{"compound": "Mn2Hf3Si4", "space_group": "C2/m, No. 12", "system": "(001) in-plane biaxial strain of +1.5%", "method": "r2SCAN", "D(E) averaged from about 0.2 eV below to about 0.2 eV above E_F [states/eV per atom]": 0.494, "⟨σ_∥⟩ (tension positive) [GPa]": 5.104}